Simulation summary

Q: What does PBEsol ΔSCF on r²SCAN+rVV10 geometries give for an N atom (in C6H19N3OTa; bonded to 2 C and Ta; accepting an H bond from O; one of 2 alike) of the adsorbed product of the step O-Ta(NMe2)4* + H2O → O-Ta(NMe2)3(OH)* + HNMe2 (earlier: Ta(NMe2)5 binds at O-H and loses NMe2 as HNMe2) on hydroxylated h-La₂O₃(0001) with 10.0 OH nm⁻² (coverage 0.83 × 10¹⁴ cm⁻²) (remark: its lab check passed, but had no case like this; one of several forms of this termination; the surface is metastable, as it has a lower form; the product may have lower forms; a little less sure, as it converged slowly)?
A: The binding energy Eb of the nitrogen 1s level with respect to the vacuum level of the surface without adsorbates (calibrated to one measured line) is 401.53 eV.

Task: estimate the LAK on r²SCAN geometries result for an O atom (bonded to 3 Ga at 1.83 to 2.09 Å) in amorphous Ga-Zn oxide (Ga:Zn = 5:1) (defect-free, quenched sample 8) (remark: such values missed their lab check; a learned potential made the glass).
Answer: nuclear quadrupole coupling constant C_Q of ¹⁷O 4.64 MHz